Formula & Symmetry & Case & Method & Remark & Calculated widest gap near the Fermi level [eV] & Calculated gap between filled and empty levels [eV] \\
\hline
HfZr3O8 & Amm2 & neutral O vacancy (site 4 of 6), 24-atom cell & HSE06@PBE & - & 3.742 & 2.127 \\
selenium monosulfide & P2 & - & TPSS & doubtful & 1.098 & 1.098 \\
InGa$_3$AlAs$_5$ & Cm & neutral Ga interstitial, 30-atom cell & DFT (r2SCAN) & - & 0.408 & 0.000 \\
W$_2$SSe$_3$ & P3m1 & - & hybrid DFT (HSE06) & - & 1.357 & 1.357 \\